DFT results

We ran r²SCAN on ZnO:Zr (P63mc, [Zr] = 1.2×10²¹ cm⁻³, 2.78% of Zn sites) (periodic neutral impurities, r2SCAN lattice of the undoped host) (remark: not checked against measurements) and found that its spin-orbit correction to the Fermi energy measured from the conduction band minimum of the undoped host with rigid bands at the same electron density is 0.000 eV.
We ran r²SCAN on SiC (polytype 3C, space group F-43m, dopant B, Si-site dopant occupancy 3.12%, concentration 1.5×10²¹ cm⁻³) (periodic neutral impurities, r2SCAN lattice of the undoped host) (remark: not checked against measurements) and found that its difference in Fermi level depth in the valence band (with SOC minus without, undoped host, rigid bands, equal hole count) is 0.005 eV.
When In-substituted SiGe (F-43m, 1.56% In occupancy on the Si site, 3.7×10²⁰ cm⁻³) (ordered alloy phase, periodic dopants in the neutral charge state, lattice vectors of the r2SCAN-relaxed undoped host) is calculated with r²SCAN (remark: not checked against measurements), the difference in Fermi level depth in the valence band (with SOC minus without, undoped host, rigid bands, equal hole count) is 0.053 eV.
When GaN (P63mc) with Ge on 2.78% of the Ga sites (1.2×10²¹ cm⁻³) (periodic array of neutral dopants, at the undoped r2SCAN lattice) is calculated with r²SCAN (remark: not checked against measurements), the spin-orbit correction to the Fermi energy measured from the conduction band minimum of the undoped host with rigid bands at the same electron density is 0.000 eV.
We ran r²SCAN on InAs (F-43m) with S on 6.25% of the As sites (1.1×10²¹ cm⁻³) (periodic array of neutral dopants, at the undoped r2SCAN+rVV10 lattice) (remark: not checked against measurements) and found that its spin-orbit correction to the Fermi energy measured from the conduction band minimum of the undoped host with rigid bands at the same electron density is -0.004 eV.
When Al-substituted SiGe (F-43m, 3.7% Al occupancy on the Si site, 8.7×10²⁰ cm⁻³) (ordered alloy phase, periodic dopants in the neutral charge state, lattice vectors of the r2SCAN-relaxed undoped host) is calculated with r²SCAN (remark: not checked against measurements), the difference in Fermi level depth in the valence band (with SOC minus without, undoped host, rigid bands, equal hole count) is 0.055 eV.
We ran r²SCAN on SiC (polytype 3C, space group F-43m, dopant P, C-site dopant occupancy 3.7%, concentration 1.8×10²¹ cm⁻³) (periodic neutral impurities, r2SCAN lattice of the undoped host) (remark: not checked against measurements) and found that its spin-orbit correction to the Fermi energy measured from the conduction band minimum of the undoped host with rigid bands at the same electron density is 0.000 eV.
We ran r²SCAN on InAs (F-43m) with Mg on 6.25% of the In sites (1.1×10²¹ cm⁻³) (periodic array of neutral dopants, at the undoped r2SCAN+rVV10 lattice) (remark: not checked against measurements) and found that its difference in Fermi level depth in the valence band (with SOC minus without, undoped host, rigid bands, equal hole count) is 0.102 eV.